| formula | system | functional | remark | Zr 3d5/2 relative binding energy (substrate line set to zero) [eV] |
|---|---|---|---|---|
| ZrO2(-111) (monoclinic, clean surface) | surface Zr atom (bonded to 6 O, and to N of the adsorbate; 0.9 Å below the adsorbate-free surface's top heavy atom; one of 2 alike) beside intact adsorbed SiH(NMe2)3, adsorbed at an areal density of 0.75/nm² | PBEsol ΔSCF on r²SCAN+rVV10 geometries | its lab check passed, but had no case like this; less sure, as electrons probably drifted into a level that the hole pulls down; less sure for a transition metal in a compound | -0.27 |